crystal, space group, theory, remark, CdBeSSe–CdMgSSe mixing energy (Pmn21 endmembers as reference) [meV/atom]
Cd₂MgBeS₂Se₂, "Pm, no. 6", WC, doubtful: it includes the strain energy of another functional's geometry, 14.41